First-principles data

formula & symmetry & functional & result \\
\hline
CaLaPtGe2 & C2/m & DFT-r2SCAN & imaginary dielectric function ε$_2$ (interband only) at 0.5 eV 38; imaginary dielectric function ε$_2$ (interband only) at 0.75 eV 25; imaginary dielectric function ε$_2$ (interband only) at 1 eV 19; imaginary dielectric function ε$_2$ (interband only) at 1.25 eV 16; imaginary dielectric function ε$_2$ (interband only) at 1.5 eV 16; imaginary dielectric function ε$_2$ (interband only) at 2 eV 13 \\
SrPd5Bi2 & Immm & DFT-r2SCAN & imaginary dielectric function ε$_2$ (interband only) at 0.5 eV 65; imaginary dielectric function ε$_2$ (interband only) at 0.75 eV 40; imaginary dielectric function ε$_2$ (interband only) at 1 eV 30; imaginary dielectric function ε$_2$ (interband only) at 1.25 eV 25; imaginary dielectric function ε$_2$ (interband only) at 1.5 eV 22; imaginary dielectric function ε$_2$ (interband only) at 2 eV 15 \\
Sc$_4$In$_3$Si & Pmm2, no. 25 & DFT-r2SCAN & imaginary dielectric function ε$_2$ (interband only) at 3 eV 8.5; imaginary dielectric function ε$_2$ (interband only) at 5 eV 14 \\
MgZn5Ga2 & Immm & DFT-r2SCAN & imaginary dielectric function ε$_2$ (interband only) at 0.5 eV 89; imaginary dielectric function ε$_2$ (interband only) at 0.75 eV 59; imaginary dielectric function ε$_2$ (interband only) at 1 eV 47; imaginary dielectric function ε$_2$ (interband only) at 1.25 eV 42; imaginary dielectric function ε$_2$ (interband only) at 1.5 eV 42; imaginary dielectric function ε$_2$ (interband only) at 2 eV 30 \\
HfNbNi$_2$Si$_4$ & P4mm, no. 99 & DFT-r2SCAN & imaginary dielectric function ε$_2$ (interband only) at 0.5 eV 58; imaginary dielectric function ε$_2$ (interband only) at 0.75 eV 57; imaginary dielectric function ε$_2$ (interband only) at 1 eV 38; imaginary dielectric function ε$_2$ (interband only) at 1.25 eV 27; imaginary dielectric function ε$_2$ (interband only) at 1.5 eV 22; imaginary dielectric function ε$_2$ (interband only) at 2 eV 24 \\
Sr$_2$PdAs$_3$ & Fmmm, no. 69 & r²SCAN+rVV10 & imaginary dielectric function ε$_2$ (interband only) at 3 eV 11; imaginary dielectric function ε$_2$ (interband only) at 5 eV 7.3 \\
AlTi$_4$N$_2$S & P-6m2, no. 187 & DFT-r2SCAN & imaginary dielectric function ε$_2$ (interband only) at 3 eV 12; imaginary dielectric function ε$_2$ (interband only) at 5 eV 9.6 \\
MgRhCuAu & Pmmm, no. 47 & DFT-r2SCAN & imaginary dielectric function ε$_2$ (interband only) at 3 eV 12; imaginary dielectric function ε$_2$ (interband only) at 5 eV 5.6 \\
Zr$_3$RuCu & Cmcm, no. 63 & DFT-r2SCAN & imaginary dielectric function ε$_2$ (interband only) at 3 eV 15; imaginary dielectric function ε$_2$ (interband only) at 5 eV 12 \\
LaCu$_2$AlSn & P4/nmm, no. 129 & DFT-r2SCAN & imaginary dielectric function ε$_2$ (interband only) at 0.5 eV 63; imaginary dielectric function ε$_2$ (interband only) at 0.75 eV 27; imaginary dielectric function ε$_2$ (interband only) at 1 eV 20; imaginary dielectric function ε$_2$ (interband only) at 1.25 eV 18; imaginary dielectric function ε$_2$ (interband only) at 1.5 eV 16; imaginary dielectric function ε$_2$ (interband only) at 2 eV 14 \\
AuNTi$_{2}$ MAX phase & - & DFT-r2SCAN & imaginary dielectric function ε$_2$ (interband only) at 3 eV 13; imaginary dielectric function ε$_2$ (interband only) at 5 eV 8.6 \\
ordered HfGa$_{1.5}$Al$_{1.5}$ & Pmmm, no. 47 & DFT-r2SCAN & imaginary dielectric function ε$_2$ (interband only) at 0.5 eV 82; imaginary dielectric function ε$_2$ (interband only) at 0.75 eV 55; imaginary dielectric function ε$_2$ (interband only) at 1 eV 34; imaginary dielectric function ε$_2$ (interband only) at 1.25 eV 23; imaginary dielectric function ε$_2$ (interband only) at 1.5 eV 17; imaginary dielectric function ε$_2$ (interband only) at 2 eV 13 \\
TlCu$_4$Se$_3$ & P4/mmm, no. 123 & DFT-r2SCAN & imaginary dielectric function ε$_2$ (interband only) at 0.5 eV 22; imaginary dielectric function ε$_2$ (interband only) at 0.75 eV 4.6; imaginary dielectric function ε$_2$ (interband only) at 1 eV 3.3; imaginary dielectric function ε$_2$ (interband only) at 1.25 eV 2.3; imaginary dielectric function ε$_2$ (interband only) at 1.5 eV 1.9; imaginary dielectric function ε$_2$ (interband only) at 2 eV 8.0 \\
HfIrPdGa & F-43m, no. 216 & DFT-r2SCAN & imaginary dielectric function ε$_2$ (interband only) at 0.5 eV 48; imaginary dielectric function ε$_2$ (interband only) at 0.75 eV 61; imaginary dielectric function ε$_2$ (interband only) at 1 eV 41; imaginary dielectric function ε$_2$ (interband only) at 1.25 eV 10; imaginary dielectric function ε$_2$ (interband only) at 1.5 eV 12; imaginary dielectric function ε$_2$ (interband only) at 2 eV 9.5 \\
Ti$_2$MnRh$_2$CuAl$_2$ & P-4m2, no. 115 & DFT-r2SCAN & imaginary dielectric function ε$_2$ (interband only) at 3 eV 20; imaginary dielectric function ε$_2$ (interband only) at 5 eV 11 \\
MgRh$_2$Ge & Fm-3m, no. 225 & DFT-r2SCAN & imaginary dielectric function ε$_2$ (interband only) at 0.5 eV 11; imaginary dielectric function ε$_2$ (interband only) at 0.75 eV 21; imaginary dielectric function ε$_2$ (interband only) at 1 eV 24; imaginary dielectric function ε$_2$ (interband only) at 1.25 eV 21; imaginary dielectric function ε$_2$ (interband only) at 1.5 eV 18; imaginary dielectric function ε$_2$ (interband only) at 2 eV 15 \\
Mg$_{16}$InAl$_{12}$ & I-43m, no. 217 & DFT-r2SCAN & imaginary dielectric function ε$_2$ (interband only) at 0.5 eV 165; imaginary dielectric function ε$_2$ (interband only) at 0.75 eV 111; imaginary dielectric function ε$_2$ (interband only) at 1 eV 107; imaginary dielectric function ε$_2$ (interband only) at 1.25 eV 84; imaginary dielectric function ε$_2$ (interband only) at 1.5 eV 54; imaginary dielectric function ε$_2$ (interband only) at 2 eV 23 \\
LaMgGa & P-62m, no. 189 & DFT-r2SCAN & imaginary dielectric function ε$_2$ (interband only) at 3 eV 11; imaginary dielectric function ε$_2$ (interband only) at 5 eV 8.0 \\
La2RhS & Cmcm & r²SCAN+rVV10 & imaginary dielectric function ε$_2$ (interband only) at 0.5 eV 34; imaginary dielectric function ε$_2$ (interband only) at 0.75 eV 29; imaginary dielectric function ε$_2$ (interband only) at 1 eV 27; imaginary dielectric function ε$_2$ (interband only) at 1.25 eV 22; imaginary dielectric function ε$_2$ (interband only) at 1.5 eV 18; imaginary dielectric function ε$_2$ (interband only) at 2 eV 12 \\
ZrTaPt$_4$ & C2/m, no. 12 & DFT-r2SCAN & imaginary dielectric function ε$_2$ (interband only) at 3 eV 23; imaginary dielectric function ε$_2$ (interband only) at 5 eV 13 \\
Ta$_3$SiN$_4$ & Pm-3m, no. 221 & DFT-r2SCAN & imaginary dielectric function ε$_2$ (interband only) at 0.5 eV 51; imaginary dielectric function ε$_2$ (interband only) at 0.75 eV 30; imaginary dielectric function ε$_2$ (interband only) at 1 eV 23; imaginary dielectric function ε$_2$ (interband only) at 1.25 eV 21; imaginary dielectric function ε$_2$ (interband only) at 1.5 eV 16; imaginary dielectric function ε$_2$ (interband only) at 2 eV 17 \\
NaYPd6O8 & Pm-3 & DFT-r2SCAN & imaginary dielectric function ε$_2$ (interband only) at 3 eV 9.8; imaginary dielectric function ε$_2$ (interband only) at 5 eV 3.0 \\
MgHfZn6 & Amm2 & DFT-r2SCAN & imaginary dielectric function ε$_2$ (interband only) at 0.5 eV 90; imaginary dielectric function ε$_2$ (interband only) at 0.75 eV 46; imaginary dielectric function ε$_2$ (interband only) at 1 eV 35; imaginary dielectric function ε$_2$ (interband only) at 1.25 eV 31; imaginary dielectric function ε$_2$ (interband only) at 1.5 eV 31; imaginary dielectric function ε$_2$ (interband only) at 2 eV 29 \\
Ti$_2$Nb$_3$Al$_4$ & C2/m, no. 12 & DFT-r2SCAN & imaginary dielectric function ε$_2$ (interband only) at 0.5 eV 69; imaginary dielectric function ε$_2$ (interband only) at 0.75 eV 51; imaginary dielectric function ε$_2$ (interband only) at 1 eV 48; imaginary dielectric function ε$_2$ (interband only) at 1.25 eV 38; imaginary dielectric function ε$_2$ (interband only) at 1.5 eV 30; imaginary dielectric function ε$_2$ (interband only) at 2 eV 22 \\
SrPt$_5$Al$_2$ & Immm, no. 71 & DFT-r2SCAN & imaginary dielectric function ε$_2$ (interband only) at 3 eV 14; imaginary dielectric function ε$_2$ (interband only) at 5 eV 4.6 \\
ZrNi$_{15}$Si$_4$ & P4/mmm, no. 123 & DFT-r2SCAN & imaginary dielectric function ε$_2$ (interband only) at 0.5 eV 32; imaginary dielectric function ε$_2$ (interband only) at 0.75 eV 55; imaginary dielectric function ε$_2$ (interband only) at 1 eV 50; imaginary dielectric function ε$_2$ (interband only) at 1.25 eV 56; imaginary dielectric function ε$_2$ (interband only) at 1.5 eV 54; imaginary dielectric function ε$_2$ (interband only) at 2 eV 30 \\
Tl$_4$Br$_3$F$_2$ & C2/m, no. 12 & r²SCAN+rVV10 & imaginary dielectric function ε$_2$ (interband only) at 0.5 eV 13; imaginary dielectric function ε$_2$ (interband only) at 0.75 eV 7.2; imaginary dielectric function ε$_2$ (interband only) at 1 eV 4.7; imaginary dielectric function ε$_2$ (interband only) at 1.25 eV 2.4; imaginary dielectric function ε$_2$ (interband only) at 1.5 eV 0.79; imaginary dielectric function ε$_2$ (interband only) at 2 eV 2.3 \\
Ca$_2$MgPt$_3$Ge$_4$ & P-4m2, no. 115 & DFT-r2SCAN & imaginary dielectric function ε$_2$ (interband only) at 0.5 eV 59; imaginary dielectric function ε$_2$ (interband only) at 0.75 eV 37; imaginary dielectric function ε$_2$ (interband only) at 1 eV 21; imaginary dielectric function ε$_2$ (interband only) at 1.25 eV 18; imaginary dielectric function ε$_2$ (interband only) at 1.5 eV 15; imaginary dielectric function ε$_2$ (interband only) at 2 eV 10 \\
Mg$_2$Ga$_8$Al & P4/mmm, no. 123 & DFT-r2SCAN & imaginary dielectric function ε$_2$ (interband only) at 3 eV 9.4; imaginary dielectric function ε$_2$ (interband only) at 5 eV 2.1 \\
Ag$_8$Zn & I4/mmm, no. 139 & DFT-r2SCAN & imaginary dielectric function ε$_2$ (interband only) at 0.5 eV 61; imaginary dielectric function ε$_2$ (interband only) at 0.75 eV 16; imaginary dielectric function ε$_2$ (interband only) at 1 eV 6.8; imaginary dielectric function ε$_2$ (interband only) at 1.25 eV 3.7; imaginary dielectric function ε$_2$ (interband only) at 1.5 eV 2.3; imaginary dielectric function ε$_2$ (interband only) at 2 eV 1.0 \\
AgSn$_3$Se$_4$ & Cmmm, no. 65 & r²SCAN+rVV10 & imaginary dielectric function ε$_2$ (interband only) at 0.5 eV 19; imaginary dielectric function ε$_2$ (interband only) at 0.75 eV 12; imaginary dielectric function ε$_2$ (interband only) at 1 eV 10; imaginary dielectric function ε$_2$ (interband only) at 1.25 eV 12; imaginary dielectric function ε$_2$ (interband only) at 1.5 eV 17; imaginary dielectric function ε$_2$ (interband only) at 2 eV 22 \\
Pd$_2$Ag$_4$Au$_3$ & C2/m, no. 12 & DFT-r2SCAN & imaginary dielectric function ε$_2$ (interband only) at 3 eV 8.4; imaginary dielectric function ε$_2$ (interband only) at 5 eV 4.6 \\